| compound | space group | system | theory | remark | result |
|---|---|---|---|---|---|
| Nb3W4 | I4/mmm, no. 139 | - | DFT (PBEsol) | - | electronic density of states near the Fermi level (within about 0.2 eV) 0.483 states/eV per atom; polycrystalline shear modulus in the Voigt-Reuss-Hill approximation 103.7 GPa; modulus of elasticity (Hill average) 274.7 GPa; C11 440.9 GPa; C12 168.0 GPa; C13 172.3 GPa |
| Ga3AgSc2 | P3m1, no. 156 | - | SOGGA | - | enthalpy of formation -0.57 eV atom⁻¹ |
| Zr4GeC2S | P-6m2, no. 187 | - | hybrid DFT (HSE06) | - | electronic density of states near the Fermi level (within about 0.2 eV) 0.296 states/eV per atom |
| Ta3OsRu2Fe3Zn3 | Imm2 | - | PET-OMat-S (machine-learned potential) | - | enthalpy of formation -0.15 eV atom⁻¹ |
| Cu3HfS4 | P-43m, no. 215 | using the HfAg3S4 cell parameters | PET-OMat-S (machine-learned potential) | - | softest optical mode frequency at q = 0 (negative if unstable) -88.02 cm-1 |
| Sr3BaGe2Se8 | Pm, no. 6 | - | DFT (r2SCAN) | - | mass density 4.734 g/cm³; mean distance to the closest neighbouring atom 2.585 Å; lattice parameter a 7.081 Å; b lattice parameter 7.067 Å; c-axis lattice parameter 8.684 Å; lattice parameter β (conventional cell) 108.2 degrees |
| Sn4PbSe5 | R-3m, no. 166 | - | DFT (PBEsol) | - | softest optical mode frequency at q = 0 (negative if unstable) 36.39 cm-1 |
| Cd4S3Te | Pmn21, no. 31 | - | r2SCAN+D4 | - | enthalpy of formation -0.76 eV atom⁻¹ |
| IrSe2 | P42/mnm, no. 136 | - | rev-vdW-DF2 | - | softest optical mode frequency at q = 0 (negative if unstable) -97.68 cm-1 |
| GaInPSb | R3m, no. 160 | - | SG4 | - | average volume per atom 26.9 Å^3/atom |
| CdPb3Te4 | C2/m, no. 12 | - | GFN1-xTB (tight binding) | - | average volume per atom 29.9 Å^3/atom |
| Mo6NbTaTi4 | Cm, no. 8 | - | hybrid DFT (HSE06) | - | average volume per atom 16.0 Å^3/atom |
| CuNa2AsS4 | I-42m, no. 121 | - | PET-OMat-S (machine-learned potential) | without LO-TO splitting | highest-frequency Γ mode without LO–TO splitting 366 cm-1 |
| WHf3CN3 | Amm2, no. 38 | - | HISS+SOC | - | average volume per atom 11.3 Å^3/atom |
| Ni6ZnTi | Cmmm, no. 65 | - | DFT (r2SCAN) | - | enthalpy of formation -0.21 eV atom⁻¹ |
| HgLiRbF6 | P312, no. 149 | - | WC | - | enthalpy of formation -1.85 eV atom⁻¹ |
| WNb | P4/nmm, no. 129 | - | PET-OMAD-S (machine-learned potential) | - | bulk modulus K 211 GPa |
| RuFe2V5 | Cmmm, no. 65 | - | DFT (PBEsol) | - | magnetization M 0.07 Bohr magnetons per atom |
| AgBSe2 | C2/m, no. 12 | - | DFT (PBEsol) | without LO-TO splitting | highest-frequency Γ mode without LO–TO splitting 995 cm-1 |
| Ta2WMoAs4 | Amm2 | on the lattice of Ta2WMoP4 | DFT (LDA) | - | electronic density of states near the Fermi level (within about 0.2 eV) 0.376 states/eV per atom |
| PbB2SiO6 | R-3 | - | r2SCAN+rVV10 | - | electron band mass 1.33 m₀ |
| SnSiS4 | I-4 | - | DFT (PBEsol) | without LO-TO splitting | highest-frequency Γ mode without LO–TO splitting 524 cm-1 |
| Al5IrTi2 | C222, no. 21 | - | TM | - | electronic density of states near the Fermi level (within about 0.2 eV) 0.509 states/eV per atom |
| AlInSe2 | C2/c, no. 15 | - | DFT (r2SCAN) | - | softest optical mode frequency at q = 0 (negative if unstable) 24.01 cm-1 |
| KCsTe | P42/mmc, no. 131 | - | MACE-MPA-0 (machine-learned potential) | - | enthalpy of formation -1.02 eV atom⁻¹ |
| InGa3Al4As8 | R3m | - | DFT (PBEsol) | - | average volume per atom 23.4 Å^3/atom |
| Sn4HfS6Se4 | P3m1, no. 156 | +1.5% (0001) biaxial strain, out-of-plane dimension fixed | rVV10 | - | softest optical mode frequency at q = 0 (negative if unstable) 12.58 cm-1 |
| Mn2V3TaTi4 | Amm2, no. 38 | uniaxial strain ∥ [100]: +1% | PET-OMAD-S (machine-learned potential) | - | average volume per atom 14.0 Å^3/atom |
| SnAlAgS4 | I-4, no. 82 | - | DD-RSH-CAM | - | calculated band gap 3.35 eV |
| Mo5Ti2Nb | I4/mmm, no. 139 | - | hybrid DFT (HSE06) | doubtful: it includes the strain energy of another functional's geometry | enthalpy of formation -0.05 eV atom⁻¹ |
| TiMn2O6 | P-31m | - | hybrid DFT (HSE06) | not the ground state | enthalpy of formation -2.11 eV atom⁻¹ |
| Co2TiSi2 | I4/mmm | - | DFT (PBEsol) | - | ρ(300 K) 15.6 micro-ohm cm |